DFT results

Compound & Symmetry & Case & Method & Remark & Result \\
\hline
β-Si$_3$N$_4$(0001) (θ_F = 6.0 nm⁻², θ_NH = 6.0 nm⁻²) & - & ligand transfer F* + AlCl(CH3)2 → CH3* + AlFCl(CH3), which hands CH3 to a top Si atom (originally bonded to 3 N and 1 F), 1.50 nm^2 surface supercell & r²SCAN+rVV10 & this method missed its lab check on barriers; a higher saddle may lie on the way & forward activation barrier starting from the adsorbed reactant 1.76 eV; transition-state energy relative to the separated reactants 0.86 eV; reverse barrier from the adsorbed products 1.64 eV; overall activation barrier including product desorption (maximum energy increase from any state to a subsequent one) 1.76 eV \\
Si-N bond rupture at SiF$_2$-NH in the SiF$_2$NH(SiH$_2$NH)$_3$ ring by F⁻ in aqueous solution, as a cluster model of SiN_x & - & explicit solvation by 3 further H2O, 1 mol dm⁻³ etchant, by an associative mechanism & LC-ωPBE-D3(BJ)/SMD//B3LYP-D4 & this method missed its lab check; the change with temperature is unreliable; ωB97M-V's Si-N barriers are far below those from measured etch rates & log10 of the Eyring rate constant per bond (s⁻¹) at 80 °C and 1 M etchant 2.4 \\
germanium (Ge) & Fd-3m, cubic & interstitial O at the perfect screw dislocation, Burgers vector 1/2⟨110⟩, line along ⟨110⟩, core structure: glide set, reconstructed with a double period, one defect per 16.1 Å of line & DFT-r2SCAN & this method missed its lab check in Si & segregation energy to the dislocation with E$_F$ at VBM + 0.05 eV, sign chosen so that positive means attraction 1.28 eV; segregation energy to the dislocation with E$_F$ at VBM + 0.15 eV, sign chosen so that positive means attraction 1.28 eV \\
defect complex of N_O and H near the interface of amorphous Al$_2$O$_3$ on amorphous InGaZnO$_4$ & - & 2.7 angstroms inside the Al$_2$O$_3$ (amorphous) from interface 1 & HISS & one site in one model; a metastable level in HSE06; the same calculation in HSE06 missed its lab check & trap energy E$_T$ − E$_V$ for the +1/0 transition, with respect to the a-InGaZnO$_4$ valence band 1.50 eV \\
CoSi2 & Fm-3m & B trapped at a vacancy of Co, B next to 8 Si, including the vacancy's formation, B taken from α-rhombohedral B, removed Co referred to the pure element & r²SCAN+rVV10 on rescaled r²SCAN geometries & not checked against measurements & solution energy E$_{sol}$ excluding zero-point energy 1.36 eV \\
amorphous In-Ga-Zn oxide (In:Ga:Zn = 5:1:3) & - & O atom (bonded to 2 In and 1 Ga; 2.45 Å from the defect) at an O vacancy holding two H (charge 0; as two H on metals; the missing O was bonded to 2 In, 1 Ga and 1 Zn; nearest metals Zn at 2.1 Å, Ga at 2.1 Å, In at 2.2 Å, In at 2.3 Å and In at 3.4 Å) & DFT-r2SCAN & such values missed their lab check; a learned potential made the glass & ¹⁷O QCC (C_Q) 4.54 MHz; asymmetry parameter η of the electric field gradient tensor 0.15 \\
CH adsorbed on Ir(100) & - & cell cross-section 1.19 nm^2 & optB88-vdW//rev-vdW-DF2 & the surface itself rearranges; a forced packing, past saturation & E$_{form}$ per adsorbate (mean, 14.3 nm⁻², reference states CH$_4$(g), H$_2$(g)) 1.37 eV \\
reaction AlH3(N(CH3)3)* → AlH3* + N(CH3)3* on Al/Rh-terminated RhAl(110) precovered with 3.0 PF3 per nm² & - & cell cross-section 1.01 nm^2 & harmonic transition-state theory on optB88-vdW//rev-vdW-DF2 & the same calculation in rev-vdW-DF2 missed its lab check on clean surfaces' barriers; no saddle, and the path may rise further; may be too fast, as any rise to the separated fragments isn't counted & log10 of the forward rate coefficient in s⁻¹ at 200 °C 1.1; log10 of the forward rate coefficient in s⁻¹ at 300 °C 3.5; log10 of the forward rate coefficient in s⁻¹ at 400 °C 5.2; log10 γ (reaction probability per gas-phase collision with the surface, no blocking by the layer, 300 °C) 0.0 \\
ordered Hf$_{0.5}$Zr$_{0.5}$O$_2$ & Pc, monoclinic & point defect Y$_{Zr}$, polar orthorhombic phase, Hf and Zr in alternate (001) planes, charge 0, spin 1/2, about C1 symmetry, nucleus: O with 2 Hf at 2.08 to 2.12 Å and 1 Zr at 2.21 Å, 2.71 Å from the atom with the most spin & r²SCAN on HSE06 geometries & a lower, rearranged state exists & nuclear quadrupole coupling constant of ¹⁷O 0.79 MHz; N↑ − N↓ in the atom's Voronoi cell 0.071 electrons \\
Mg-doped rock-salt SrO (2 Mg replacing Sr in 16 formula units) & - & stress-free SQS, one configuration, sp. gr. Cm, pseudocubic c ≥ b ≥ a & r²SCAN+rVV10 & not checked against measurements; includes local shifts around the defects & mean Sr polar displacement along the a axis 0.015 Å; b component of the average Sr polar displacement 0.036 Å; mean polar displacement Δ_Sr along c 0.036 Å; ionic polarization P$_{ion}$ (nominal charges) 9.6 μC/cm2 \\
clean C54-TiSi$_2$(001) & - & surface Ti atom (bonded to 8 Si, and to I of the adsorbate; level with the adsorbate-free surface's top heavy atom; one of 2 alike) beside intact adsorbed TiI4, coverage = 0.64/nm2 & PBEsol ΔSCF on r²SCAN+rVV10 geometries & its lab check passed, but had no case like this; the thin slab distorts; the surface is metastable, as it has a lower form; partly dissociated, with a bond stretched by over 18% & E$_B$(Ti 2p3/2) − E$_B$(substrate Ti 2p3/2) 0.58 eV \\
InN(0001)-(2×2)-In_ad, clean surface & - & reaction N2H4(g) → N2H3* + H* (dissociative adsorption; N2H3 goes to the In rest atom and H to the In adatom) at an adatom and the nearest rest atom (bare In and bare In), periodic surface cell, 1.30 nm² & r²SCAN+rVV10 & its electronic state is in doubt & r(N-In), bond formed, in the product geometry 2.14 Å; r(H-In), bond formed, in the product geometry 2.11 Å \\
HfO2 & Pca21 & F on O's site next to F on O's site, charge +1, spin 1/2, on the O site with 3 Hf at a mean 2.10 Å and the O site with 3 Hf at a mean 2.10 Å, about C1 symmetry, nucleus: Hf with 7 O at 2.06 to 2.23 Å, 3.33 Å from the atom with the most spin & DFT-HSE06 & this charge is never the stable one; the electron may be partly the host's own & N↑ − N↓ in the atom's Voronoi cell 0.063 electrons; p-projected spin magnetization within the atom's PAW sphere 0.001 electrons; atomic d spin population ρ$_d$ (PAW sphere) 0.051 electrons \\
diamond cubic Si & Fd-3m & Au on Si's site next to interstitial Si, net spin 1 μB at charge 0 and 0 μB at charge -1, in a metastable form at charge 0 & DFT-r2SCAN & it has rearranged away from the named sites; one charge is never the lowest (negative U); such values missed their lab check & Franck–Condon energy E$_{FC}$ in final charge state -1, from the ground-state geometry of initial charge state 0 0.38 eV \\
amorphous InGaZnO_x (In/Ga/Zn molar ratio 2/1/1) & - & Ga atom (bonded to 5 O; 3.85 Å from the defect) at interstitial H (charge -1; as H on metal; nearest metals In at 1.8 Å, In at 1.9 Å, Zn at 2.7 Å, Zn at 3.0 Å and In at 3.2 Å) & DFT-r2SCAN & not checked against measurements; a learned potential made the glass; usually not the lowest form at this charge; without the cell's charged background, about 0.2 eV higher per unit of positive charge; with the core hole its sign may differ & Ga 1s binding energy shift without final-state effects, relative to the Ga average in the defect-free film -0.09 eV; Ga 1s BE shift (initial state only, same atom, defective minus pristine) 0.16 eV \\
amorphous InGaZnO_x (In/Ga/Zn molar ratio 3/1/1) & - & O atom (bonded to 2 In and 1 Zn; 3.78 Å from the defect) at interstitial H (charge -1; as H on metal; nearest metals Zn at 1.7 Å, In at 1.8 Å, Zn at 2.8 Å, Ga at 3.1 Å and In at 3.2 Å) & HSE06 on r²SCAN geometries & such values missed their lab check; a learned potential made the glass; usually not the lowest form at this charge & ¹⁷O QCC (C_Q) 5.38 MHz \\
amorphous In-Ga oxide (In:Ga = 1:5) & - & O atom (neighbours Ga at 1.88 Å (which has 5 O), Ga at 1.90 Å (5 O), Ga at 1.97 Å (4 O); 2.43 Å from the defect) at interstitial H (charge -1; as H on metal; nearest metals Ga at 1.6 Å, Ga at 1.7 Å, Ga at 2.7 Å, Ga at 3.1 Å and Ga at 3.1 Å) & HSE06 ΔSCF on r²SCAN geometries & not checked against measurements; a learned potential made the glass; usually not the lowest form at this charge; without the cell's charged background, about 0.2 eV higher per unit of positive charge & O 1s chemical shift in binding energy, referenced to the average of all O sites in the defect-free film -0.01 eV \\
CoCl2(10-14) & - & reaction Co(NMe2)* + Cl* + HNMe2(g) → Co(NMe2)2* + HCl(g) at a top Co atom (originally bonded to 5 Cl), 1.49 nm² cell & rev-vdW-DF2//r²SCAN+rVV10 & not checked against measurements; its electronic state is in doubt & reaction energy of ligand uptake 0.65 eV \\
CH$_3$OH* → CH$_3$O* + H* on Mo(321) precovered with 3.6 N(CH$_3$)$_2$/nm² & - & cell cross-section 1.11 nm^2 & RPBE//rev-vdW-DF2 & - & reverse activation energy relative to the separately adsorbed products 1.97 eV; ΔE$_a$,app (covered − clean), with gas-phase reference states 1.01 eV \\
amorphous Ga-Zn oxide (Ga:Zn = 2:1) & - & Ga atom (bonded to 4 O; 2.42 Å from the defect) at interstitial H (charge -1; as a hydroxyl; nearest metals Ga at 2.4 Å, Ga at 2.4 Å, Ga at 2.6 Å, Ga at 2.9 Å and Ga at 3.0 Å) & HSE06 on r²SCAN geometries & such values missed their lab check; a learned potential made the glass; metals trap two of the electrons; includes a lasting rearrangement of the glass & ⁷¹Ga NMR quadrupolar coupling parameter C_Q 14.5 MHz \\
second TS in the aqueous Si-Ge bond-breaking reaction between HF and the Si(OH)$_3$-Ge(GeH$_3$)$_3$ cluster model of SiGe & - & 3 further explicit waters, etchant at 1 mol/L, associative path; at this point: Si-Ge breaks & ωB97M-V/SMD//B3LYP-D4 & - & WBI(Si–Ge_leaving) 0.36; IAO net charge q(Si) of the central atom 1.86 e; q$_{IAO}$(leaving Ge) -0.42 e \\
zinc monoxide (ZnO) & - & point defect N$_{i}$, charge 0, spin 1/2, about Cs symmetry, nucleus: Zn with 1 N at 1.93 Å and 3 O at 1.96 to 1.97 Å, 1.93 Å from the atom with the most spin & PBEsol on HSE06 geometries & - & zinc-67 nuclear quadrupole coupling constant (NQCC) -10.9 MHz; N↑ − N↓ in the atom's Voronoi cell 0.011 electrons \\
a layer of atomic N on the Si-terminated ZrSi2(021) surface & - & axes c < a < b, 9.8 N atoms/nm² & BEEF-vdW on rescaled rev-vdW-DF2 geometries & the same calculation in rev-vdW-DF2 missed its lab check on pure metals; the layer reconstructs the surface, and other reconstructions may be lower & per-N average adsorption energy relative to gaseous NH$_3$ minus 3/2 gaseous H$_2$, negative if exothermic 0.02 eV \\
indium vacancy complexed with 2 H in the vicinity of the interface of amorphous Al$_2$O$_3$ with bixbyite-type In$_2$O$_3$(001) & - & 3.7 Å away from interface 1, within the bixbyite In$_2$O$_3$ & DFT-r2SCAN & one site in one model; not checked against measurements & binding energy (positive if bound) relative to 2 separate atoms of interstitial H 7.3 Å into the bixbyite In2O3 (Fermi level at the VBM of bixbyite In2O3) 1.36 eV; binding energy (positive if bound) relative to 2 separate atoms of interstitial H 7.3 Å into the bixbyite In2O3 (Fermi level at mid-gap of bixbyite In2O3) 3.31 eV; binding energy (positive if bound) relative to 2 separate atoms of interstitial H 7.3 Å into the bixbyite In2O3 (Fermi level at the CBM of bixbyite In2O3) 3.94 eV \\